Computed values

At the PBE level, the Hf2N2S(11-20) surface (P63/mmc, No. 194) (t_film = 3.6 Å) shows an average nearest-neighbor distance ⟨dNN⟩ of 2.129 Å, a distance between the top and bottom atomic planes of the slab of 2.862 Å and a separation of the closest pair of atoms of 2.023 Å.